Re substituted at the Ni position in non-crystalline Ni50Zr50, mean across local environments, one per site
functional: RPBE on r²SCAN geometries
remark: not checked against measurements; a learned potential made the glass; only 1 site gave a value; sites were chosen for an easy hop of the host's atom
binding energy to a neighbouring Ni vacancy (positive if they attract): -0.18 eV
barrier to hop into a neighbouring Ni vacancy: 0.71 eV